First-principles data

DFT-HSE06 predicts that Al3Pt (space group Cmcm) has a N(E) within ~0.2 eV of E_F of 0.191 states/eV per atom.